Simulation summary

We ran HSE06 hybrid DFT on CaLa2Ga3 (P4/mmm) (-2.4% uniaxial strain along [001]) and found that its lowest optical phonon at the zone centre (negative if imaginary) is 54.92 cm⁻¹.
We ran PET-OMat-S (machine-learned potential) on BaCaN4 (C2) and found that its lowest optical phonon at the zone centre (negative if imaginary) is 112.3 cm⁻¹.
We ran r2SCAN meta-GGA on MgZn2Ga3 (Cmmm, orthorhombic) and found that its lowest optical phonon at the zone centre (negative if imaginary) is 72.79 cm⁻¹.
We ran r2SCAN meta-GGA on Cs2GeCl5I (I4mm, tetragonal) and found that its lowest optical phonon at the zone centre (negative if imaginary) is 38.95 cm⁻¹, its mean electronic relative permittivity is 3.046 and its long-wavelength refractive index (mean over directions) is 1.745.
We ran DFT (PBEsol) on SrZnO2 (Pnma) (at 4 GPa) and found that its lowest optical phonon at the zone centre (negative if imaginary) is 38.39 cm⁻¹.
When TiRh2Ge2 (I4/mmm) (+3% biaxial strain in the (001) plane) is calculated with r2SCAN meta-GGA, the lowest optical phonon at the zone centre (negative if imaginary) is 30.39 cm⁻¹.
We ran r2SCAN meta-GGA on LaSeO3Cl (P21/m, monoclinic) and found that its lowest optical phonon at the zone centre (negative if imaginary) is 36.30 cm⁻¹.
When CaNiC (P42/mmc) is calculated with r2SCAN meta-GGA, the lowest optical phonon at the zone centre (negative if imaginary) is 76.42 cm⁻¹.
We ran HSE12s+SOC on YNi3Cu2 (P6/mmm, hexagonal) and found that its lowest optical phonon at the zone centre (negative if imaginary) is 32.48 cm⁻¹.
When B3AlN2As2 (Cm, monoclinic) is calculated with r2SCAN meta-GGA, the lowest optical phonon at the zone centre (negative if imaginary) is -313.2 cm⁻¹.
When Ti2BTe (R-3m, rhombohedral) is calculated with DFT (PBEsol), the lowest optical phonon at the zone centre (negative if imaginary) is 144.2 cm⁻¹, the resistivity from phonons at 300 K (in the basal plane) is 26.48 μΩ cm, the resistivity from phonons at 300 K (along c) is 122.2 μΩ cm, the electron-phonon coupling constant λ is 0.476 and the electrons' mean free path at 300 K is 3.869 nm.
We ran DFT (PBEsol) on Ca4Pt2FeNiN2 (I4/mmm, tetragonal) (+1.6% biaxial strain parallel to (001)) and found that its lowest optical phonon at the zone centre (negative if imaginary) is 25.95 cm⁻¹.
We ran DFT (PBEsol) on InAu2Al (P4/mmm, tetragonal) and found that its lowest optical phonon at the zone centre (negative if imaginary) is 35.63 cm⁻¹.
We ran BEEF-vdW on N (P63/mmc, hexagonal) (under uniaxial strain of +3% in the [11-20] direction) and found that its lowest optical phonon at the zone centre (negative if imaginary) is -50.95 cm⁻¹.
We ran DFT (PBEsol) on Ba2ZrPbO6 (I4/m) and found that its lowest optical phonon at the zone centre (negative if imaginary) is 15.41 cm⁻¹, its mean electronic relative permittivity is 5.288, its long-wavelength refractive index (mean over directions) is 2.300 and its birefringence (extraordinary less ordinary index) is 0.025.
When MgZr3N (Pmmm) (-3.6% biaxial strain in the (100) plane) is calculated with PET-OMAD-S (machine-learned potential), the lowest optical phonon at the zone centre (negative if imaginary) is 143.0 cm⁻¹.